Calculated properties

At the r2SCAN meta-GGA level, rhombohedral Sc4MgIr3 [R-3m, rhombohedral] shows an EFG Vzz (Mg) of -0.35 ×10²¹ V/m², a (Vxx − Vyy)/Vzz at the Mg site of 0.00, an absolute value of the nuclear quadrupole coupling constant of magnesium of 1.70 MHz and a highest ν_NQR(Mg) of 0.509 MHz.